DFT results

Task: estimate the HSE06 on r²SCAN geometries result for an O atom (bonded to 3 In and 1 Zn; 2.60 Å from the defect) at an O vacancy (charge +2; the missing O was bonded to 3 In; nearest metals In at 2.3 Å, In at 2.4 Å, In at 3.0 Å, Ga at 3.5 Å and In at 3.6 Å) in a-InGaZnO₄ at a low density of 5.53 g/cm³ (remark: such values missed their lab check; a learned potential made the glass; includes a lasting rearrangement of the glass).
Answer: quadrupole coupling C_Q of ¹⁷O 2.91 MHz

Q: What does LAK on r²SCAN geometries give for an O atom (bonded to 4 In; 3.07 Å from the defect) at an O vacancy holding one H (charge -1; as H on metal; the missing O was bonded to 3 In; nearest metals In at 1.4 Å, In at 1.9 Å, In at 2.3 Å, In at 3.1 Å and In at 3.8 Å) in amorphous In₂O₃ (a-In₂O₃) (remark: such values missed their lab check; a learned potential made the glass; metals trap two of the electrons, and in HSE06 such forms are almost never as stable as charge +1)?
A: The quadrupole coupling C_Q of ¹⁷O is 2.71 MHz.

Task: estimate the r2SCAN meta-GGA result for an O atom (bonded to 1 Ga and 2 Zn; to 1 Ga and 3 Zn without the defect; 1.57 Å from the defect) at interstitial H (charge +1; as a hydroxyl; nearest metals Zn at 2.3 Å, Zn at 2.4 Å, Zn at 2.4 Å, In at 2.5 Å and Zn at 2.6 Å) in a-In–Ga–Zn–O with cation ratio In:Ga:Zn = 1:1:4 (remark: such values missed their lab check; a learned potential made the glass; includes a lasting rearrangement of the glass).
Answer: quadrupole coupling C_Q of ¹⁷O 3.53 MHz and field-gradient asymmetry η 0.38

Q: What does HSE06 on r²SCAN geometries give for an O atom (bonded to 3 In; 3.03 Å from the defect) at an O vacancy (charge +2; the missing O was bonded to 3 In and 1 Zn; nearest metals Zn at 2.1 Å, In at 2.2 Å, In at 2.3 Å, In at 2.3 Å and Ga at 3.4 Å) in a-In–Ga–Zn–O with cation ratio In:Ga:Zn = 10:1:1 (remark: such values missed their lab check; a learned potential made the glass)?
A: The quadrupole coupling C_Q of ¹⁷O is 5.89 MHz.

Task: estimate the r2SCAN meta-GGA result for an O atom (bonded to 1 In, 1 Ga and 1 Zn at 1.84 to 2.07 Å) (the higher in coupling of 2 such) in a-In–Ga–Zn–O with cation ratio In:Ga:Zn = 1:4:1 (defect-free, quenched sample 1) (remark: such values missed their lab check; a learned potential made the glass; the sign means little, as η is near 1).
Answer: quadrupole coupling C_Q of ¹⁷O 4.72 MHz and field-gradient asymmetry η 0.97

Task: estimate the HSE06 on r²SCAN geometries result for an O atom (bonded to 4 In at 2.20 to 2.39 Å) in a-In–Ga–Zn–O with cation ratio In:Ga:Zn = 3:1:2 (defect-free, quenched sample 7) (remark: such values missed their lab check; a learned potential made the glass).
Answer: quadrupole coupling C_Q of ¹⁷O 3.70 MHz

Task: estimate the HSE06 on r²SCAN geometries result for an O atom (bonded to 2 Ga and 2 Zn; to 1 Ga and 2 Zn without the defect; 3.86 Å from the defect) at an O vacancy (charge +2; the missing O was bonded to 1 Ga and 3 Zn; nearest metals Ga at 2.1 Å, Zn at 2.2 Å, Zn at 2.2 Å, Zn at 2.2 Å and Ga at 3.0 Å) in Ga-Zn-O in the amorphous phase (Ga:Zn at. ratio 1:1) (remark: such values missed their lab check; a learned potential made the glass; includes a lasting rearrangement of the glass).
Answer: quadrupole coupling C_Q of ¹⁷O -3.48 MHz

Q: What does HSE06 on r²SCAN geometries give for an O atom (bonded to 3 In and 1 Ga; to 2 In and 1 Ga without the defect; 2.71 Å from the defect) at interstitial H (charge -1; as H on metal; nearest metals In at 1.9 Å, In at 2.0 Å, Ga at 2.8 Å, Ga at 3.0 Å and In at 3.3 Å) in a-In–Ga–Zn–O with cation ratio In:Ga:Zn = 2:2:1 (remark: such values missed their lab check; a learned potential made the glass; usually not the lowest form at this charge)?
A: The quadrupole coupling C_Q of ¹⁷O is -2.38 MHz.

Task: estimate the LAK on r²SCAN geometries result for an O atom (bonded to 1 In and 3 Zn at 1.94 to 2.22 Å) in In-Zn-O in the amorphous phase (In:Zn at. ratio 1:2) (defect-free, quenched sample 2) (remark: such values missed their lab check; a learned potential made the glass).
Answer: quadrupole coupling C_Q of ¹⁷O 1.65 MHz

Q: What does HSE06 on r²SCAN geometries give for an O atom (bonded to 1 In and 2 Ga; 3.34 Å from the defect) at interstitial H (charge +1; as a hydroxyl; nearest metals Ga at 2.4 Å, Ga at 2.5 Å, In at 2.6 Å, In at 2.9 Å and In at 3.1 Å) in In-Ga-O in the amorphous phase (In:Ga at. ratio 1:2) (remark: such values missed their lab check; a learned potential made the glass)?
A: The quadrupole coupling C_Q of ¹⁷O is 5.18 MHz.

Task: estimate the HSE06 on r²SCAN geometries result for an O atom (bonded to 2 In and 2 Ga; 3.00 Å from the defect) at an O vacancy holding one H (charge +1; as H on metal; the missing O was bonded to 2 In and 2 Ga; nearest metals Ga at 1.8 Å, Ga at 2.0 Å, In at 2.3 Å, In at 2.4 Å and Ga at 3.4 Å) in amorphous In-Ga-Zn oxide (In:Ga:Zn = 4:1:1) (remark: such values missed their lab check; a learned potential made the glass).
Answer: quadrupole coupling C_Q of ¹⁷O 1.47 MHz

Task: estimate the r2SCAN meta-GGA result for an O atom (bonded to 1 In, 2 Ga and 1 Zn; 3.24 Å from the defect) at an O vacancy holding one H (charge +1; as H on metal; the missing O was bonded to 3 In; nearest metals In at 2.0 Å, In at 2.2 Å, In at 2.2 Å, Ga at 3.0 Å and Zn at 3.1 Å) in a-In–Ga–Zn–O with cation ratio In:Ga:Zn = 4:2:3 (remark: such values missed their lab check; a learned potential made the glass).
Answer: quadrupole coupling C_Q of ¹⁷O -1.67 MHz and field-gradient asymmetry η 0.81

Task: estimate the r2SCAN meta-GGA result for an O atom (bonded to 2 In and 1 Ga; to 3 In and 1 Ga without the defect; 3.55 Å from the defect) at interstitial H (charge +1; as a hydroxyl; nearest metals Ga at 2.3 Å, Zn at 2.5 Å, In at 2.5 Å, Ga at 2.6 Å and Zn at 2.9 Å) in amorphous In-Ga-Zn oxide (In:Ga:Zn = 2:1:2) (remark: such values missed their lab check; a learned potential made the glass).
Answer: quadrupole coupling C_Q of ¹⁷O -4.51 MHz and field-gradient asymmetry η 0.54

Task: estimate the r2SCAN meta-GGA result for an O atom (bonded to 1 In and 2 Ga; 3.91 Å from the defect) at interstitial H (charge +1; as a hydroxyl; nearest metals Ga at 2.4 Å, Zn at 2.6 Å, In at 2.6 Å, Ga at 2.7 Å and Zn at 2.9 Å) in a-In–Ga–Zn–O with cation ratio In:Ga:Zn = 1:3:2 (remark: such values missed their lab check; a learned potential made the glass).
Answer: quadrupole coupling C_Q of ¹⁷O 5.07 MHz and field-gradient asymmetry η 0.75

Q: What does HSE06 on r²SCAN geometries give for an O atom (bonded to 3 In; to 4 In without the defect; 3.12 Å from the defect) at an O vacancy holding one H (charge +1; as H on metal; the missing O was bonded to 4 In; nearest metals In at 2.1 Å, In at 2.2 Å, In at 2.6 Å, In at 3.0 Å and In at 3.5 Å) in amorphous In-Zn oxide (In:Zn = 2:1) (remark: such values missed their lab check; a learned potential made the glass; the sign means little, as η is near 1)?
A: The quadrupole coupling C_Q of ¹⁷O is 3.37 MHz.

Q: What does HSE06 on r²SCAN geometries give for an O atom (bonded to 2 In and 1 Zn at 1.94 to 2.03 Å) in a-In–Ga–Zn–O with cation ratio In:Ga:Zn = 5:1:6 (defect-free, quenched sample 4) (remark: such values missed their lab check; a learned potential made the glass)?
A: The quadrupole coupling C_Q of ¹⁷O is 5.45 MHz.

Task: estimate the r2SCAN meta-GGA result for an O atom (bonded to 2 In and 2 Ga; 2.80 Å from the defect) at an O vacancy (charge +2; the missing O was bonded to 1 In and 2 Ga; nearest metals In at 2.2 Å, Ga at 2.2 Å, Ga at 2.3 Å, In at 3.4 Å and Zn at 3.4 Å) in a-In–Ga–Zn–O with cation ratio In:Ga:Zn = 2:3:1 (remark: such values missed their lab check; a learned potential made the glass).
Answer: quadrupole coupling C_Q of ¹⁷O -2.74 MHz and field-gradient asymmetry η 0.72

Q: What does HSE06 on r²SCAN geometries give for an O atom (bonded to 1 Ga and 3 Zn at 1.91 to 2.12 Å) in amorphous Ga-Zn oxide (Ga:Zn = 1:5) (defect-free, quenched sample 2) (remark: such values missed their lab check; a learned potential made the glass)?
A: The quadrupole coupling C_Q of ¹⁷O is 2.47 MHz.

Q: What does r2SCAN meta-GGA give for an O atom (bonded to 1 Ga and 2 Zn at 1.83 to 1.98 Å) in a-In–Ga–Zn–O with cation ratio In:Ga:Zn = 1:2:1 (defect-free, quenched sample 3) (remark: such values missed their lab check; a learned potential made the glass)?
A: The quadrupole coupling C_Q of ¹⁷O is -3.12 MHz and the field-gradient asymmetry η is 0.59.

Q: What does LAK on r²SCAN geometries give for an O atom (bonded to 1 In and 2 Ga; 3.21 Å from the defect) at an O vacancy holding one H (charge +1; as H on metal; the missing O was bonded to 3 In; nearest metals In at 2.0 Å, In at 2.1 Å, In at 2.5 Å, Ga at 3.2 Å and In at 3.5 Å) in In-Ga-O in the amorphous phase (In:Ga at. ratio 1:1) (remark: such values missed their lab check; a learned potential made the glass)?
A: The quadrupole coupling C_Q of ¹⁷O is 6.20 MHz.

Task: estimate the LAK on r²SCAN geometries result for an O atom (bonded to 2 In and 1 Zn; to 3 In and 1 Zn without the defect; 1.92 Å from the defect) at an O vacancy (charge +2; the missing O was bonded to 3 In and 1 Zn; nearest metals In at 2.1 Å, In at 2.4 Å, Zn at 2.5 Å, In at 2.8 Å and Zn at 3.1 Å) in amorphous In-Ga-Zn oxide (In:Ga:Zn = 2:1:1) (remark: such values missed their lab check; a learned potential made the glass; includes a lasting rearrangement of the glass).
Answer: quadrupole coupling C_Q of ¹⁷O 3.99 MHz